Computed values

[HSE06 (partly with r2SCAN force constants) + Boltzmann transport (3- and 4-phonon and isotope scattering)] C in Fd-3m, cubic, RTA, 300 K: phonon frequency (below which 10% of the heat is carried) = 3.1 THz, phonon frequency (below which 50% of the heat is carried) = 13 THz, phonon frequency (below which 90% of the heat is carried) = 24 THz
[r2SCAN meta-GGA] reduced-density amorphous InGaZnO4 (ρ = 5.53 g cm⁻³), In atom (bonded to 6 O; 3.75 Å from the defect) at an O vacancy holding one H (charge -1; as H on metal; the missing O was bonded to 2 In and 1 Zn; nearest metals Zn at 1.7 Å, In at 1.7 Å, In at 2.3 Å, Zn at 3.2 Å and In at 3.3 Å) (remark: not checked against measurements; a learned potential made the glass; metals trap two of the electrons, and in HSE06 such forms are almost never as stable as charge +1; without the cell's charged background, about 0.2 eV higher per unit of positive charge; with the core hole its sign may differ): initial-state In 1s binding-energy shift (relative to its element's mean in the defect-free film) = 0.41 eV, initial-state In 1s binding-energy shift (relative to the same atom without the defect) = -0.03 eV
[DFT-LDA] rutile TiO2 supercell (16 formula units) containing 2 interstitial H plus 1 Be substituting for Ti, stress-free P1 cell, most stable atomic arrangement found, axes from the ideal rutile unit cell (a ≤ b) (remark: not checked against measurements; the rutile cell is partly reconstructed; the rutile cell can't hold a distortion that may lower it): lattice constant a = 4.550 Å, lattice constant b = 4.607 Å, lattice constant c = 2.910 Å, volume per formula unit = 30.49 Å³, largest deviation of a cell angle from 90° = 0.3 degrees
[r2SCAN + Boltzmann transport with a constant mean free path] LaPdHg in P-62m, r2SCAN structure (remark: this method missed its lab check; the bands' parts of the mean Hall coefficient nearly cancel, so unequal scattering could change even its sign): apparent carrier density from the size of the mean Hall coefficient at 295 K = 8.80 ×10²² cm⁻³, Hall mobility at 295 K per nm of mean free path = 0.408 cm²/(V s)
[CCSD(T)//ωB97X-D3(BJ)] removal of one hydrogen atom from an isolated TaHCl molecule to leave TaCl (remark: not checked against measurements; includes a large, rough spin-orbit shift; a ground state's spin is unsure): bond dissociation energy at 0 K = 2.79 eV
[harmonic transition-state theory on rev-vdW-DF2] reaction C2H6* → 2 CH3* on Si-terminated C49-TiSi2(021) (axes a < c < b) (remark: this method missed its lab check on barriers): log10 of the forward rate constant in s⁻¹ (200 °C) = -10.5, log10 of the forward rate constant in s⁻¹ (300 °C) = -6.6, log10 of the forward rate constant in s⁻¹ (400 °C) = -3.8, log10 of the backward rate constant in s⁻¹ (300 °C, per site at unit coverages) = -13.8, log10 of the reaction probability per collision from the gas (300 °C) = -18.7
[r2SCAN meta-GGA] Rh in Fm-3m, cubic, freestanding 0.88-nm-thick (111)-oriented thin film, 4 monolayers, 300 K, transport along [10-1] (remark: not checked against measurements; its moments are unsure): ballistic conductance per width (Fermi level shifted by -0.2 eV) = 22.9 G₀/nm, ballistic conductance per width (Fermi level shifted by -0.1 eV) = 22.5 G₀/nm, ballistic conductance per width (Fermi level shifted by +0.1 eV) = 20.4 G₀/nm, ballistic conductance per width (Fermi level shifted by +0.2 eV) = 20.1 G₀/nm
[r2SCAN+rVV10] one Ir atom on free-standing monolayer 1T-PtSe2 with one Se vacancy in the upper face, where it lands from above (remark: this method missed its lab check): height above the sheet's mid-plane = 1.30 Å
[PBE0-D3(BJ)] gaseous [Ag(OtBu)]2: Ag-O distance (centre to ligand) = 2.215 Å, intrinsic atomic orbital charge on the central Ag = 0.67 e, Bader charge on the central Ag = 0.61 e, distance between the two central atoms = 2.875 Å
[HSE06 (partly with r2SCAN force constants) + T-matrix and Boltzmann transport] 4H-SiC in P6_3mc, hexagonal, cobalt substitutional on carbon (Co_C), 4H, C k site, -1 charge state, off-center Co, resembling a vacancy–interstitial pair, free-carrier scattering neglected, defect concentration 1×10²⁰ cm⁻³, 300 K, RTA (remark: the same calculation in r2SCAN missed its lab check on dopants that give free carriers; the defect's scattering is probably a little low; from a small supercell, whose images affect the defect strongly): phonon frequency (below which 50% of the heat is carried) = 2.4 THz, phonon mean free path (below which 50% of the heat is carried) = 2100 nm
[HSE06 on r2SCAN geometries] a-In-Ga-O (cation ratio In:Ga = 1:1), O atom (bonded to 1 In and 2 Ga; to 2 In and 2 Ga without the defect; 2.56 Å from the defect) at interstitial H (charge -1; as H on metal; nearest metals Ga at 1.7 Å, In at 2.0 Å, In at 2.7 Å, Ga at 3.0 Å and In at 3.6 Å) (remark: such values missed their lab check; a learned potential made the glass; usually not the lowest form at this charge): quadrupole coupling C_Q of ¹⁷O = 5.61 MHz
[binary-encounter-Bethe (BEB) theory on Hartree-Fock orbitals with an ωB97M-V threshold] gaseous SiCl2(SMe), name: dichloro(methanethiolato)silicon (remark: not checked against measurements): peak total electron-impact ionization cross section = 15.3 Å², electron energy at the peak of the ionization cross section = 68 eV
[r2SCAN meta-GGA] MoSi2 (C11b), (114)[1-10] symmetric tilt GB, B on Si site, on a Si site at a distance of 1.6 Å from the grain boundary plane, 1 solute atom per 0.81 nm² of boundary (remark: not checked against measurements): segregation energy from a substitutional site in bulk MoSi2 (negative if bound) = -0.67 eV
[ωB97X-D3(BJ)] reactant complex of the gas-phase reaction Hf(CH3O)3Cp + SiH(OSiH3)3 → Hf(Si(OSiH3)3)(CH3O)2Cp + CH3OH, singlet; second reactant: a molecular model of a hydride; surface modeled: silica: Hf-O distance (bond that the reaction breaks) = 1.97 Å, Hf-O Mayer bond order (bond that the reaction breaks) = 0.88, H-Si distance (bond that the reaction breaks) = 1.47 Å, H-Si Mayer bond order (bond that the reaction breaks) = 0.97, Hf-Si distance (bond that the reaction forms) = 3.41 Å, Hf-Si Mayer bond order (bond that the reaction forms) = 0.00
[r2SCAN meta-GGA] asymmetric (3 -2 5)/(-4 1 -5) interface between MnP-type NiSi grains misoriented by 96° (remark: a lower structure may exist): radius of the largest interstitial hole, to the nearest nucleus = 2.19 Å
[PBEsol ΔSCF on r2SCAN+rVV10 geometries] hydroxylated monoclinic ZrO2(-111) surface (4.5 bridging OH/nm²), C atom (in C2F3O2; bonded to 3 F and C) of the adsorbed product of the step OH* + CF3COOH → O2CCF3* + H2O, surface coverage 0.75 nm⁻² (remark: not checked against measurements; the product may have lower forms): core-level C 1s binding-energy shift (relative to C bonded to 3 F and C in gaseous CF3COOH) = -1.84 eV
[r2SCAN+rVV10] unsupported (210) nanosheet of 9 cation layers taken from cubic rock-salt MgO (Fm-3m), bare surfaces (remark: not checked against measurements): mean cation Bader charge in cation layer 1 (counted from the surface, mean of both faces) = 1.67 e, mean cation Bader charge in cation layer 2 (counted from the surface, mean of both faces) = 1.66 e, mean cation Bader charge in cation layer 3 (counted from the surface, mean of both faces) = 1.67 e, mean cation Bader charge in cation layer 4 (counted from the surface, mean of both faces) = 1.67 e, mean cation Bader charge in cation layer 5 (counted from the surface, mean of both faces) = 1.67 e
[DFT-LDA] beryllium- and tantalum-doped TiO2 anatase (1 Be and 2 Ta in place of titanium in 16 formula units), stress-free P1 structure, lowest-energy arrangement identified, parent anatase axes, a ≤ b (remark: not checked against measurements): lattice constant a = 3.764 Å, lattice constant b = 3.765 Å, lattice constant c = 9.455 Å, volume per formula unit = 33.50 Å³, largest deviation of a cell angle from 90° = 0.2 degrees
[RPBE-D3//r2SCAN+rVV10] SiH2Cl2 on hydroxylated wurtzite ZnO (10-10) with 3.0 on-top OH, 3.0 bridging OH and 3.0 co-adsorbed H2O molecules per nm², non-dissociative adsorption, θ = 0.75 nm⁻² (remark: not checked against measurements; at best metastable, as a reacted form is lower in r2SCAN+rVV10): adsorption energy (negative if bound) = -0.77 eV
[DFT (PBEsol)] Al3Lu in Pm-3m, cubic, randomly distributed substitutional Al on Lu sites, c = 5.8/100 per lattice site, or 23% relative to Lu sites only: density of states at the Fermi level = 0.37 states/(eV atom)
[r2SCAN on r2SCAN+rVV10 geometries] (111)-oriented TiN with O on every N site of the next growth layer and H attached to one of every three such O atoms, F atom (in F4S, which has no bond to the surface; bonded to S; one of 2 alike) of reacted SF6 (split into F4S (with no bond to the surface) and 2 × F (on Ti)), surface coverage 1.08 nm⁻² (remark: an idealized termination; other products may be lower): Bader charge of F (ground state) = -0.66 e, range of the initial-state F 1s shifts over the like atoms (highest less lowest) = 0.09 eV
[transition-state theory with Eckart tunneling on PW6B95-D3(BJ)//ωB97X-D3(BJ)] gas-phase reaction Si(CH3)3(N(CH3)2) + Si(OH)3(Si(OH)3) → Si(CH3)3(Si(OH)3) + Si(OH)3(N(CH3)2), second reactant: a molecular model of an oxygen vacancy, which is an Si-Si bond; surface modeled: silica (remark: not checked against measurements; part of the path wasn't followed, so the barrier may be higher): log10 of the rate constant in cm³ molecule⁻¹ s⁻¹ (100 °C, high-pressure limit) = -33.1, log10 of the rate constant in cm³ molecule⁻¹ s⁻¹ (200 °C, high-pressure limit) = -30.0, log10 of the rate constant in cm³ molecule⁻¹ s⁻¹ (300 °C, high-pressure limit) = -28.0, log10 of the rate constant in cm³ molecule⁻¹ s⁻¹ (400 °C, high-pressure limit) = -26.5
[harmonic transition-state theory on rev-vdW-DF2] elementary step N2_ads → 2 N_ads at the Si-terminated NiSi2(111) surface (remark: this method missed its lab check on barriers; the surface itself rearranges; a much lower path may exist): log10 of the forward rate constant in s⁻¹ (200 °C) = -19.2, log10 of the forward rate constant in s⁻¹ (300 °C) = -14.3, log10 of the forward rate constant in s⁻¹ (400 °C) = -10.8, log10 of the backward rate constant in s⁻¹ (300 °C, per site at unit coverages) = -0.4, log10 of the reaction probability per collision from the gas (300 °C) = -26.7
[HSE06 on r2SCAN+rVV10 geometries] Hf0.5Zr0.5O2 (Pca2₁) doped with Te at 12.5% of the cation sublattice, no applied stress, one quasirandom Hf14Zr14Te4O64 supercell, lowest-energy route found for polarity inversion of 32 f.u., path unconstrained: computed band gap (at the transition state) = 4.19 eV